| Formula | System | Theory | Remark | Result |
|---|---|---|---|---|
| amorphous indium gallium zinc oxide with an atomic ratio of In:Ga:Zn = 1:3:2 | O atom (bonded to 2 In and 1 Ga; 3.25 Å from the defect) at interstitial H (charge -1; as H on metal; nearest metals Zn at 1.7 Å, In at 1.8 Å, Ga at 2.8 Å, In at 3.2 Å and Zn at 3.2 Å) | HSE06 on r2SCAN geometries | such values missed their lab check; a learned potential made the glass; the structure isn't a minimum in HSE06; usually not the lowest form at this charge | ¹⁷O C_Q 6.03 MHz |
| vapor-phase C2F5CH2OH splitting into neutral C2F5 and CH2OH fragments | parent molecule: 2,2,3,3,3-pentafluoro-1-propanol | B2GP-PLYP-D3(BJ)//ωB97X-D3(BJ) | not checked against measurements | BDE at 0 K 3.83 eV |
| an isolated pair of neutral Fe and Tl atoms | lowest electronic state found, relative to the separate atoms | scalar-relativistic Hartree-Fock | not checked against measurements; lacks spin-orbit coupling, which matters here | interatomic potential energy U(r) at r = 1.6 Å 18.15 eV; interatomic potential energy U(r) at r = 1.8 Å 8.511 eV; interatomic potential energy U(r) at r = 2 Å 4.100 eV; interatomic potential energy U(r) at r = 2.2 Å 2.034 eV; interatomic potential energy U(r) at r = 2.4 Å 0.874 eV |
| methylated amorphous SiO2 (a model of SiOCH), with 2.8 Si-CH3 and 1.4 OH per nm² | tricarbonyl(trimethylenemethane)ruthenium adsorbed on a full inhibitor layer of (dimethylamino)trimethylsilane (bound by SiMe3(NMe2) + H* → SiC3H9* + C2H7N; 0.7 per nm²), 1.45 nm² cell | HSE06-D3(BJ)//r2SCAN+rVV10 | not checked against measurements; one patch of a glass that a learned potential made; the slab may have a lower form | molecular adsorption energy (negative if bound) -0.62 eV |